Computed values

Task: estimate the PBE0-D3(BJ)/SMD//B3LYP-D4 result for the HCl-assisted oxidation by H2O2 in water of the Si-Ge bond in a Si(OH)3-GeH3 cluster representing SiGe (extra explicit H2O: 3, etchant: 1 M and preassociated, oxidation: multistep) (remark: this method missed its lab check; ωB97M-V's barriers for Ge and SiGe are far above those from measured etch rates).
Answer: activation free energy at 25 °C (largest rise from the reactants or any earlier minimum) 75.3 kJ/mol and log₁₀(k_TST/s⁻¹) per bond (25 °C, [preassociated etchant] = 1 M) -0.4

Task: estimate the HSE06 result for interstitial Ta in HfZrO4 in P-1 (an ordered alloy, with the pure elements as reservoirs) (remark: a lower state may be missing; a hybrid suits this metal reservoir poorly; not checked against measurements).
Answer: defect formation energy of the 0 charge state for EF at the valence band edge 5.97 eV and defect formation energy of the -1 charge state for EF at the valence band edge 10.82 eV

Task: estimate the r2SCAN+rVV10//rev-vdW-DF2 result for *ZrBr4 + *H → *ZrBr3 + *HBr on ZrAl3(110) (D0₂₃, Al-terminated) (remark: this method puts whole depositions too far uphill).
Answer: reaction energy at infinite separation of the adsorbed species 2.46 eV

Q: What does CCSD(T)//ωB97X-D3(BJ) give for the gas-phase dissociative electron attachment e⁻ + Te(NH2)(NHtBu) → Te(NHtBu)⁻ + NH2 (remark: not checked against measurements)?
A: The thermochemical threshold Eth(0 K) is 0.63 eV.

Q: What does r2SCAN with a full core hole give for an O atom (neighbours In at 2.08 Å (which has 5 O), In at 2.12 Å (5 O), In at 2.12 Å (6 O); 2.32 Å from the defect) at an O vacancy (charge +2; the missing O was bonded to 3 In and 1 Ga; nearest metals In at 2.4 Å, In at 2.5 Å, In at 2.5 Å, Ga at 2.5 Å and Ga at 3.2 Å) in amorphous In-Ga-Zn oxide (In:Ga:Zn = 1:4:1) (remark: such values missed their lab check; a learned potential made the glass; includes a lasting rearrangement of the glass)?
A: The change in oxygen K-edge X-ray absorption onset energy from that of the same atom without the defect is -0.69 eV and the shift of the intensity-weighted mean energy of the O K-edge absorption vs. the same atom with the defect absent is -0.31 eV.

Task: estimate the r²SCAN result for an O atom (bonded to 3 Ga at 1.87 to 1.92 Å) in amorphous oxide of Ga and Zn in the atomic ratio 5:1 (pristine, quenched model 6) (remark: such values missed their lab check; a learned potential made the glass).
Answer: nuclear quadrupole coupling constant C_Q of ¹⁷O 6.17 MHz and electric-field-gradient (EFG) asymmetry η 0.29

Q: What does r2SCAN ΔSCF on r2SCAN+rVV10 geometries give for a Pt atom (in C8H13Pt; bonded to 3 C, and to 4 Ta of the surface) of reacted Pt(MeCp)Me3 (split into C8H13Pt (on Ta) and CH3 (on Ta)) on uncovered (110) face of tantalum (at a coverage of 0.81/nm²) (remark: its lab check passed, but had no case like this; its calibration, in a metal, may not carry over; other products may be lower; less sure for a transition metal in a compound)?
A: The Pt 4f7/2 core-level binding energy (CLBE, Fermi-level reference, aligned to one measured peak) is 72.46 eV.

Task: estimate the HSE06 ΔSCF on r2SCAN geometries result for a N-for-O substitution complexed with a Ge-for-Y substitution in C-type yttrium oxide (charge -2, on the Y site with 6 O at 2.28 Å, atom: Y with 5 O at 2.18 to 2.38 Å and 1 N at 2.36 Å, 2.4 Å from the defect) (remark: such values missed their lab check, which had only other elements).
Answer: Y 3d core-level shift relative to the same site in the perfect crystal -0.96 eV and Y 3d core-level binding energy shift relative to the average over Y sites in the perfect crystal -0.98 eV

Q: What does r²SCAN give for an O atom (bonded to 4 In; 3.70 Å from the defect) at an O vacancy holding one H (charge -1; as H on metal; the missing O was bonded to 3 In; nearest metals In at 1.9 Å, In at 2.0 Å, In at 2.7 Å, Zn at 3.0 Å and Zn at 3.1 Å) in amorphous oxide of In and Zn in the atomic ratio 2:1 (remark: such values missed their lab check; a learned potential made the glass; it may ionize in a larger cell; metals trap two of the electrons, and in HSE06 such forms are almost never as stable as charge +1)?
A: The nuclear quadrupole coupling constant C_Q of ¹⁷O is 2.41 MHz and the electric-field-gradient (EFG) asymmetry η is 0.28.

Q: What does ωB97M-V/SMD//B3LYP-D4 give for the aqueous cleavage of the Si-Ge bond of Si(GeH3)2(OH)-GeH3 (a cluster model of SiGe) by acid hydrolysis with H3O⁺ (3 further explicit waters, etchant at 1 mol/L, direct path with no adduct) (remark: this method missed its lab check; probably too high, as the hydronium must stay beside the bond)?
A: The complexation free energy at 25 °C (reactant complex minus separated reactants) is 31.1 kJ/mol, the free energy of activation for the first step (Si–O bond formation with Si–Ge bond scission and H transfer) measured from the separated reactants at 25 °C is 138.9 kJ/mol, the ΔG(INT) relative to isolated reactants (bond cleaved, new group on central atom, T = 25 °C) is 121.6 kJ/mol, the Gibbs free energy change from the isolated reactants to the second transition state (involving 3 H transfers) at 25 °C is 125.2 kJ/mol and the G(product complex) − G(separated reactants) at 25 °C is -35.9 kJ/mol.

Q: What does LC-ωPBE-D3(BJ)/SMD//B3LYP-D4 with no outer waters give for the reaction [Y(H2PO4)(H2O)7]²⁺ + H2PO4⁻ ⇌ [Y(H2PO4)2(H2O)6]⁺ + H2O in aqueous solution (ligand, in any protonation state: phosphate) (remark: the same calculation in ωB97M-V/SMD missed its lab check; the method's mean absolute error on like measurements is 10.4 log units)?
A: The lg K for complex formation at 25 °C is 9.3.

Task: estimate the r²SCAN result for an interstitial H atom complexed with a F-for-O substitution in wurtzite beryllium oxide in P63mc, #186 (charge 0, Cs symmetry, atom: the defect's H, with 2 Be as neighbours).
Answer: on-site IFC along the stiffest principal axis (rest of the lattice fixed) 21.4 eV/Å², second-largest eigenvalue of the single-atom Hessian (all other atoms frozen) 6.61 eV/Å², minimum principal value of the onsite force-constant tensor Φii (all other atoms clamped) 5.37 eV/Å² and decrease in harmonic zero-point energy on replacing hydrogen with deuterium 88 meV

Task: estimate the HSE06 result for an O vacancy with added N near the interface of amorphous Al2O3 on amorphous InGaZnO4 (6.6 Å into the amorphous InGaZnO4 from interface 2) (remark: one site in one model; the defect moves or rebonds away from this site).
Answer: total spin magnetization in charge state +3 2 μ_B, nearest-neighbour distance of the N atom (N–O), q = +3 1.218 Å, q_IAO(N), charge state +3 -0.29 e and highest Hirshfeld atomic spin density, on N, q = +3 0.85 μ_B

Q: What does ωB97M-V//ωB97X-D3(BJ) give for the gas-phase protolysis Al(CH3)(NH2)2 + NH3 → Al(NH2)3 + CH4?
A: The ΔHr(T = 298 K) is -81.7 kJ/mol, the reaction Gibbs energy ΔrG at 100 °C and 1 bar is -73.7 kJ/mol, the reaction Gibbs energy ΔrG at 200 °C and 1 bar is -71.7 kJ/mol, the reaction Gibbs energy ΔrG at 300 °C and 1 bar is -69.7 kJ/mol and the reaction Gibbs energy ΔrG at 400 °C and 1 bar is -67.7 kJ/mol.

Q: What does TASK on r2SCAN geometries give for Zn2SnO4 (P4122) with Zr on 12.5% of the Zn sites (3.1×10²¹ cm⁻³) (periodic array of neutral dopants, site beside 4 O, at the undoped r2SCAN lattice, site symmetry 1, no spin-orbit coupling) (remark: not checked against measurements; the host is distorted throughout the cell; another form is close in energy, and other methods may prefer it)?
A: The calculated mean energy of the in-gap impurity band above the valence band maximum is 1.69 eV, the calculated low-energy edge of the impurity band in the forbidden gap, measured from the VB top is 1.30 eV, the calculated upper edge of the in-gap impurity band relative to the VBM is 1.88 eV, the in-gap impurity band filling is 100 %, the Zr contribution to the impurity band in the band gap is 6 % and the projection of the in-gap impurity band onto the atoms adjacent to Zr is 8 %.

Q: What does r2SCAN+rVV10 give for an F atom (bonded to W, and to Zr of the surface; one of 3 alike) of intact adsorbed WF6 on clean monoclinic ZrO2(-111) surface (at a coverage of 0.75/nm²) (remark: at best metastable, as a reacted form is lower)?
A: The length of the F–W bond is 1.99 Å, the interatomic distance of the F-Zr bond (adsorbate to substrate) is 2.23 Å and the z − z(top heavy atom of the adsorbate-free surface) is 1.2 Å.